With r²SCAN with HSE06 band edges, we obtain for arsenic substituting for oxygen in tetragonal perovskite PbTiO$_{3}$ (Wyckoff 1b site, 1-fold coordinated by Ti, mean neighbour distance 1.76 Å) (remark: this method missed its lab check) a highest thermodynamically stable charge state of 7 e.